DFT results

[a mean-field microkinetic model on optB88-vdW//rev-vdW-DF2 (worse than guessing on published processes)] CoSi2 thermal ALD with alternating Co(CO)3(NO) and Si2H6 pulses, Co(CO)3(NO) first, on Si-terminated CoSi2(111), doses: 10 Pa for 2 s then 100 Pa for 10 s, with 5 s purges (remark: this model missed its lab check; the model has no sink for the precursor's carbon, so any that stays limits growth; saturation is unsure, as dense layers rebuild the surface; no growth of CoSi2, with solid Si3N4 favoured; that may be false, as this functional puts deposition too far uphill): net growth per cycle (GPC) of Co at 100 °C = 0.00 atoms/nm², net growth per cycle (GPC) of Si at 100 °C = 0.00 atoms/nm², net growth per cycle (GPC) of Co at 200 °C = 0.00 atoms/nm², net growth per cycle (GPC) of Si at 200 °C = 0.00 atoms/nm², net growth per cycle (GPC) of Co at 400 °C = 0.00 atoms/nm², net growth per cycle (GPC) of Si at 400 °C = 0.00 atoms/nm²
[a mean-field microkinetic model on rev-vdW-DF2 (worse than guessing on published processes)] thermal ALD of CoSi on Co/Si-terminated CoSi(100) using CoH(PF3)4 and then Si3H8, doses: 10 Pa for 2 s then 100 Pa for 10 s, with 5 s purges (remark: this model missed its lab check; growth from the precursor alone may be false; no growth of CoSi, with solid SiP favoured; that may be false, as this functional puts deposition too far uphill): net growth per cycle (GPC) of Co at 100 °C = 0.00 atoms/nm², net growth per cycle (GPC) of Si at 100 °C = 0.00 atoms/nm², net growth per cycle (GPC) of Co at 200 °C = 0.00 atoms/nm², net growth per cycle (GPC) of Si at 200 °C = 0.00 atoms/nm²